First-principles data

In7Te (space group Fm-3m, #225), -1.5% strain applied along the [110] axis
functional: DFT-PBEsol
remark: doubtful: the k-mesh, or the interpolation on it, may be too coarse
density of states within about 0.2 eV of the Fermi level: 0.383 states/eV per atom
energy relative to the unstrained cell: 0.670 meV/atom
uniaxial stress, positive in tension: -0.587 GPa

bismuth indate (BiInO3) (space group Pna21, #33), +1.6% strain applied along the [010] axis
functional: DFT-r2SCAN
remark: doubtful
hole mass (harmonic mean over directions): 2.963 m_e